r2SCAN with HSE06 band edges gives a V_Sb center in RhSbAs (P2₁/c, No. 14) an acceptor level (1-/0) above E_v of 0.42 eV and an acceptor level (1-/0) below E_c of 0.17 eV.
DD-RSH-CAM gives a Li_Ca center in V₂Ca₂O₇ (C2/m, No. 12) an acceptor level (1-/0) above E_v of 2.20 eV and an acceptor level (1-/0) below E_c of 4.54 eV.